Calculated properties

Formula & Case & Method & Remark & Result \\
\hline
MoOBr$_{4}$ adsorbed on the Mo(321) surface & - & RPBE//rev-vdW-DF2 & the same calculation in rev-vdW-DF2 missed its lab check; some starts fell apart, so it may be short-lived & E$_{ads}$ (negative if bound) -4.45 eV; formation energy ΔE$_{f}$ with respect to solid molybdenum and gaseous HBr, H$_{2}$O and H$_{2}$ -5.40 eV \\
YF$_{3}$ (010) surface & reaction Y* + F* + Hhfac(g) → Y(hfac)* + HF(g) at a top Y atom (originally bonded to 8 F), 1.66 nm² supercell & HSE06-D3(BJ)//r2SCAN+rVV10 & not checked against measurements & energy of reaction for ligand uptake -0.22 eV \\
baddeleyite-type HfO$_{2}$ & V$_{\mathrm{O}}$ center, O site, CN = 4 (Hf), d$_{avg}$ = 2.20 Å, M = 1 μB (q = +1), 0 μB (q = 0), metastable at q = +1 & HISS & the host also self-traps holes; such barriers missed their lab check, and real ones can be far lower & activation barrier for capture of a hole at charge 0, Marcus model 2.48 eV \\
single Zr adatom on a free-standing pristine 1T-SnS$_{2}$ monolayer & - & HSE06+rVV10 on r2SCAN+rVV10 geometries & the same calculation in r2SCAN+rVV10 missed its lab check; may not be converged & −ΔE$_{ads}$ at the most stable site, relative to the free atom 8.49 eV; ΔE$_{TS}$ for atom permeation, referenced to the gas-phase atom -5.02 eV \\